Calculated properties

formula  case  functional  QTAIM charge of Pb [e]  μ_Pb (Hirshfeld) [μB]  total spin magnetic moment [μB]  d_min(Pb–N) [Å]
Pb single atom on suspended monolayer h-BN with a single V_B defect  as adsorbed  r2SCAN+rVV10  1.14  0.00  1  2.19